1. InGaZnO4 (P2/m), Hf on In's site next to Li on Zn's site, with its cations ordered, in its lowest form at each charge: DD-r²SCAN (remark: the pair may not be bound; not checked against measurements) relaxation volume (charge +2, Fermi level at the valence band top) 3.8 Å³, relaxation volume (charge +2, Fermi level at the conduction band bottom) 11.2 Å³
2. quartz (silicon dioxide) (#154), Ge(Si), lowest formation energy configuration for each q: DD-r²SCAN (remark: not checked against measurements) relaxation volume (charge 0) 2.6 Å³, slope of the formation energy with tensile biaxial strain in the (001) plane (charge 0) -9 meV/%, slope of the formation energy with tensile strain under uniaxial stress along [100] (charge 0, minimum over orientations) -7 meV/%, slope of the formation energy with tensile strain under uniaxial stress along [100] (charge 0, maximum over orientations) 3 meV/%
3. zircon (ZrSiO₄), Y(Zr), lowest formation energy configuration for each q: DD-r²SCAN (remark: not checked against measurements) relaxation volume (charge 0) 9.4 Å³
4. 4H-carborundum, Cl(C)–V(C) center, lowest formation energy configuration for each q: HSE06 (remark: not checked against measurements) relaxation volume (charge +2, Fermi level at the valence band top) 7.8 Å³, relaxation volume (charge +2, Fermi level at the conduction band bottom) 8.5 Å³, slope of the formation energy with tensile biaxial strain in the (001) plane (charge +2, Fermi level at the valence band top) -254 meV/%, slope of the formation energy with tensile strain under uniaxial stress along [100] (charge +2, Fermi level at the valence band top, minimum over orientations) -219 meV/%, slope of the formation energy with tensile strain under uniaxial stress along [100] (charge +2, Fermi level at the valence band top, maximum over orientations) 22 meV/%
5. GaN (gallium(III) nitride), P(N)–P(N) center, lowest formation energy configuration for each q: HSE06 (remark: not checked against measurements) relaxation volume (charge +2, Fermi level at the valence band top) 27.2 Å³, relaxation volume (charge +2, Fermi level at the conduction band bottom) 39.4 Å³, slope of the formation energy with tensile biaxial strain in the (001) plane (charge +2, Fermi level at the valence band top) -412 meV/%, slope of the formation energy with tensile strain under uniaxial stress along [100] (charge +2, Fermi level at the valence band top, minimum over orientations) -224 meV/%, slope of the formation energy with tensile strain under uniaxial stress along [100] (charge +2, Fermi level at the valence band top, maximum over orientations) 29 meV/%
6. α-MoSi2 (I4/mmm), Co on Mo's site: PBEsol (remark: not checked against measurements) relaxation volume -3.8 Å³, local moment on the solute 0.5 μB, change in the total moment from the defect 0.7 μB, slope of the formation energy with tensile biaxial strain in the (001) plane 66 meV/%, slope of the formation energy with tensile strain under uniaxial stress along [100] 24 meV/%
7. polar orthorhombic hafnium dioxide (#29), V(Hf)–Hᵢ center, lowest formation energy configuration for each q: HSE06 (remark: not checked against measurements) relaxation volume (charge -3, Fermi level at the valence band top) 7.5 Å³, relaxation volume (charge -3, Fermi level at the conduction band bottom) 3.3 Å³, slope of the formation energy with tensile biaxial strain in the (001) plane (charge -3, Fermi level at the valence band top) -89 meV/%, slope of the formation energy with tensile strain under uniaxial stress along [100] (charge -3, Fermi level at the valence band top) 16 meV/%
8. AlRe₂ (#139), V(Al): r2SCAN relaxation volume (216-site supercell) -3.1 Å³, distance from the vacant site to the nearest Re atom 2.63 Å
9. Ru (ruthenium metal), Sb(Ru): RPBE (remark: the same calculation in PBEsol missed its lab check) relaxation volume 6.2 Å³, slope of the formation energy with tensile biaxial strain in the (001) plane -126 meV/%, slope of the formation energy with tensile strain under uniaxial stress along [100] -47 meV/%
10. AlN (aluminium nitride), C(N)–Li(Al) center, lowest formation energy configuration for each q: DD-r²SCAN (remark: not checked against measurements) relaxation volume (charge -1, Fermi level at the valence band top) 6.5 Å³, relaxation volume (charge -1, Fermi level at the conduction band bottom) -0.5 Å³, slope of the formation energy with tensile biaxial strain in the (001) plane (charge -1, Fermi level at the valence band top) -345 meV/%, slope of the formation energy with tensile strain under uniaxial stress along [100] (charge -1, Fermi level at the valence band top) -123 meV/%
11. AuAl2 (Fm-3m), C trapped at a vacancy of Al, C next to 4 Al and 1 Au, host Au displaced off the lattice sites: r2SCAN (remark: rough, from a coarse k-mesh) relaxation volume -9.8 Å³
12. sapphire (aluminium oxide), Fᵢ, most stable configuration on the diffusion path: HSE06 (remark: not checked against measurements) relaxation volume (charge -1, Fermi level at the valence band top) 8.4 Å³, relaxation volume (charge -1, Fermi level at the conduction band bottom) 0.2 Å³
13. rutile SnO2 (P42/mnm), interstitial Mg, in the lowest form on its migration path: HSE06 (remark: not checked against measurements) relaxation volume (charge +2, Fermi level at the valence band top) 8.3 Å³, relaxation volume (charge +2, Fermi level at the conduction band bottom) 26.0 Å³
14. NiSi (nickel monosilicide) (#62), Mo(Si): r2SCAN relaxation volume (192-site supercell) 4.0 Å³, distance from the defect atom to the nearest Ni atom 2.39 Å, displacement of the Mo defect atom from the center of its site 0.37 Å, Bader charge of the Mo defect atom 0.74 e
15. rock salt tantalum monocarbide (#225), Cd(Ta): r2SCAN (remark: not checked against measurements) relaxation volume 4.5 Å³, slope of the formation energy with tensile biaxial strain in the (001) plane -155 meV/%, slope of the formation energy with tensile strain under uniaxial stress along [100] -66 meV/%
16. B2 NiAl (Pm-3m), Mg on Al's site: RPBE (remark: not checked against measurements) relaxation volume 3.8 Å³, slope of the formation energy with tensile biaxial strain in the (001) plane -24 meV/%, slope of the formation energy with tensile strain under uniaxial stress along [100] -7 meV/%
17. wurtzite ZnO (P63mc), Li on Zn's site next to a vacancy of O, in its lowest form at each charge: HSE06 (remark: not checked against measurements) relaxation volume (charge -1, Fermi level at the valence band top) -9.4 Å³, relaxation volume (charge -1, Fermi level at the conduction band bottom) -12.0 Å³, slope of the formation energy with tensile biaxial strain in the (001) plane (charge -1, Fermi level at the valence band top) 86 meV/%, slope of the formation energy with tensile strain under uniaxial stress along [100] (charge -1, Fermi level at the valence band top, minimum over orientations) 12 meV/%, slope of the formation energy with tensile strain under uniaxial stress along [100] (charge -1, Fermi level at the valence band top, maximum over orientations) 48 meV/%
18. zinc-blende SiGe (F-43m), Pd on Si's site, an ordered alloy, in its lowest form at each charge: r2SCAN (remark: the spin is unsure; not checked against measurements) relaxation volume (charge -1, Fermi level at the valence band top) 1.2 Å³, relaxation volume (charge -1, Fermi level at the conduction band bottom) 4.0 Å³, slope of the formation energy with tensile biaxial strain in the (001) plane (charge -1, Fermi level at the valence band top, minimum over orientations) -121 meV/%, slope of the formation energy with tensile biaxial strain in the (001) plane (charge -1, Fermi level at the valence band top, maximum over orientations) 49 meV/%, slope of the formation energy with tensile strain under uniaxial stress along [110] (charge -1, Fermi level at the valence band top, minimum over orientations) -108 meV/%, slope of the formation energy with tensile strain under uniaxial stress along [110] (charge -1, Fermi level at the valence band top, maximum over orientations) 24 meV/%
19. Ir (Fm-3m), interstitial P: r2SCAN relaxation volume (216-site supercell) 19.5 Å³, distance from the defect atom to the nearest Ir atom 2.18 Å, Bader charge of the P defect atom 0.81 e
20. RhSi (Pnma), interstitial O, most stable site, O next to 3 Si and 1 Rh: r2SCAN (remark: rough, from a coarse k-mesh) relaxation volume 9.8 Å³
21. ruthenium monosilicide (RuSi) (Pm-3m), F atom occupying a Ru lattice site: r2SCAN relaxation volume (216-site supercell) 0.1 Å³, distance from the defect atom to the nearest Si atom 1.78 Å, displacement of the F defect atom from the center of its site 0.63 Å, Bader charge of the F defect atom -0.95 e
22. wurtzite beryllia, V(O)–V(O) center, lowest formation energy configuration for each q: DD-r²SCAN (remark: not checked against measurements) relaxation volume (charge 0) -3.4 Å³, slope of the formation energy with tensile biaxial strain in the (001) plane (charge 0) 76 meV/%, slope of the formation energy with tensile strain under uniaxial stress along [100] (charge 0) 28 meV/%
23. β-gallia, Agᵢ, most stable configuration on the diffusion path: r2SCAN (remark: not checked against measurements) relaxation volume (charge +1, Fermi level at the valence band top) 17.2 Å³, relaxation volume (charge +1, Fermi level at the conduction band bottom) 24.4 Å³
24. HfZrO₄ (hafnium zirconate) (#7), Ta(Hf), ordered phase of the alloy, minimum-energy defect configuration at each q: r2SCAN (remark: not checked against measurements) relaxation volume (charge -1, Fermi level at the valence band top) 1.1 Å³, relaxation volume (charge -1, Fermi level at the conduction band bottom) -1.0 Å³